Calculations on gaseous SnH3(OSiMe3) (name: trihydrido(trimethylsiloxo)tin) with ωB97M-V without VV10//ωB97X-D3(BJ) yield a permanent dipole moment of 1.20 D.
Calculations on gaseous SiF4 with PBE0-D3(BJ) yield a total dipole moment of 0.00 D, an E(HOMO) of -12.80 eV, a theoretical HOMO–LUMO energy gap of 12.28 eV, a vibrational energy at 0 K of 33.0 kJ mol⁻¹ and a standard entropy S° at 298 K of 284 J/(mol K).